MnFe3 (I4/mmm)
functional: PET-OMat-S (machine-learned potential)
volume: 11.2 A^3/atom

AgInBi (Immm)
functional: PBEsol
volume: 24.2 A^3/atom

α-Nb2C (Pnma)
functional: PET-OMAD-S (machine-learned potential)
volume: 13.8 A^3/atom

Li3ZnAg3 (Amm2)
functional: r²SCAN
volume: 15.3 A^3/atom

Ti3Cu4Ge2 (P-62m)
functional: PBEsol
volume: 13.8 A^3/atom

NbPtSi2 (P4/nmm)
functional: PBEsol
volume: 15.0 A^3/atom

HgZn4S3Te2 (R3m)
functional: Stillinger-Weber (force field)
volume: 24.4 A^3/atom

VPdAg (C2/c)
functional: PET-OMat-S (machine-learned potential)
volume: 15.2 A^3/atom